Task: estimate the LAK on r2SCAN geometries result for an O atom (bonded to 2 In and 1 Zn; 3.53 Å from the defect) at interstitial H (charge -1; as a hydroxyl; nearest metals Ga at 2.5 Å, Zn at 2.5 Å, Ga at 2.9 Å, Zn at 2.9 Å and Zn at 3.2 Å) in low-density amorphous structure of InGaZnO4 at 4.75 grams per cubic centimetre (remark: such values missed their lab check; a learned potential made the glass; metals trap two of the electrons, and in HSE06 such forms are almost never as stable as charge +1; includes a lasting rearrangement of the glass).
Answer: quadrupole coupling C_Q of ¹⁷O 4.79 MHz

Q: What does r2SCAN+rVV10 give for the reaction Si-O + CH3OH → Si-OCH3 + H-O of one molecule with one Si-O bond in amorphous SiO2 (at one 1.63 Å bond picked as typical, with the attacked Si bonded to 4 O, and the leaving O to 2 Si at an angle of 126° to the bond, with the molecule beside it, before it reacts) (remark: a learned potential made the glass)?
A: The distance from the attacked Si to the leaving O is 1.64 Å, the distance from the attacked Si to the molecule's O is 2.67 Å, the distance from the molecule's O to the transferred H is 0.97 Å and the distance from the leaving O to the transferred H is 2.38 Å.